* near-interface Ge dangling bond (back bonds: 2 Ge, 1 O) in HfO2 on Ge(001), 0.4 Å into the Ge from interface 2, the lower (001) face of Ge against HfO2, total charge 0, reaction: among the atoms of Ge-H + HF, a step that breaks Ge-H, O-Hf, Hf-O, O-H and Hf-F and forms Ge-F, Hf-O and H-H: r2SCAN (remark: one path at one site in one model; an end point may not be fully relaxed; may include a change elsewhere in the stack; not checked against measurements) energy of the final state relative to the neutral passivated site alone and HF in the gas -0.06 eV
* threefold-coordinated Ga with a dangling bond, bonded to two As and one O, near the interface of Al2O3 on the Ga-terminated GaAs(001) surface, 0.8 Å into the GaAs from interface 1, the upper cation-terminated (001) face of GaAs against Al2O3, total charge 0, reaction: among the atoms of Ga-H + HF, a step that breaks Ga-H, Al-O, Al-O, O-Al and F-H and forms Ga-O, O-Al, O-Al, Al-F, Al-F, Al-O, Al-O and H-H: r2SCAN+rVV10 (remark: one path at one site in one model; the products have a lower arrangement; not checked against measurements) energy of the final state relative to the neutral passivated site alone and HF in the gas -0.76 eV